[hybrid DFT (HSE06)] Pb2SeS (P4/mmm) (remark: doubtful: it includes the strain energy of another functional's geometry): excess enthalpy over a mechanical mixture of Fm-3m PbS and Fm-3m PbSe = 11.86 meV per atom